r2SCAN + a Boltzmann size-effect model gives NiAs-type NiBi (P63/mmc) ((11-20) top surface, current along [0001], single crystal with fully diffuse surfaces) (remark: not checked against measurements; its bulk resistivity comes from a calculation that missed its lab check) a thin-film resistivity at 295 K and 5 nm thickness of 26.8 uOhm cm, a thin-film resistivity at 295 K and 10 nm thickness of 19.5 uOhm cm and a thin-film resistivity at 295 K and 20 nm thickness of 15.6 uOhm cm. transition-state theory on r2SCAN+rVV10 predicts that the reaction O-H* + MoOCl4 → O-MoOCl3* + HCl on disordered RuO₂ on Ru(0001) with an OH density of 3.8 nm⁻² (ruthenium native-oxide model) (1.57 nm² cell, gas at 10 Pa) (remark: not checked against measurements; one patch of a glass that a learned potential made; other bonds change too; with estimated vibrations) has an Arrhenius activation energy for product desorption into the gas phase at 250 °C of 0.44 eV, a log10 A (s⁻¹) for desorption of the gaseous product at 250 °C of 15.2 and a decadic logarithm of the rate constant for release of the gaseous product from the surface in s⁻¹ at 250 °C of 10.9.